crystal, symmetry, method, result
cubic TaGaF₃, Pm-3m, r2SCAN, density 6.834 g/cm³; mean distance to the nearest neighbour 2.281 Å; lattice constant a 4.213 Å; mean distance from the Ta site to its 6 nearest neighbours 2.106 Å
orthorhombic V₂Ni₅Pd₅, Pmmm, r2SCAN, density 10.08 g/cm³; mean distance to the nearest neighbour 2.549 Å; lattice constant a 3.619 Å; lattice constant b 3.788 Å; lattice constant c 11.15 Å; mean distance from the V site to its 12 nearest neighbours 2.594 Å
rhombohedral Cd₂AlIn₃S₈, R-3m, HSE06, density 4.553 g/cm³; mean distance to the nearest neighbour 2.507 Å; lattice constant a 7.626 Å; lattice constant c 18.53 Å; mean distance from the S site to its 4 nearest neighbours 2.567 Å
NaIn2Br3, Immm, HSE06, density 4.007 g/cm³; mean distance to the nearest neighbour 3.123 Å; lattice constant a 4.436 Å; lattice constant b 6.482 Å; lattice constant c 14.19 Å; mean distance from the Br site to its 6 nearest neighbours 3.250 Å